Zn2SnO4 (P4122) with Ce on 12.5% of the Zn sites (3.1×10²¹ cm⁻³), periodic array of neutral dopants, site beside 4 O, at the undoped r2SCAN lattice, no spin-orbit coupling | LAK on r²SCAN geometries (remark: not checked against measurements) | mean energy of the third-lowest majority-spin Ce f level in the conduction band (above the valence band edge): 5.28 eV | bottom of the third-lowest majority-spin Ce f level in the conduction band (above the valence band edge): 4.47 eV | top of the third-lowest majority-spin Ce f level in the conduction band (above the valence band edge): 6.28 eV | filling of the third-lowest majority-spin Ce f level in the conduction band: 0.0 % | share on Ce of the third-lowest majority-spin Ce f level in the conduction band: 84 %